hexagonal VReS4 (P-6m2), pressure: 2 GPa by DFT-PBE => density of states within about 0.2 eV of the Fermi energy 0.894 states/eV per atom
monoclinic Mg4SSe2Te (Pm) by DFT-PBEsol => G_VRH 14.00 GPa, Hill-averaged Young's modulus 38.14 GPa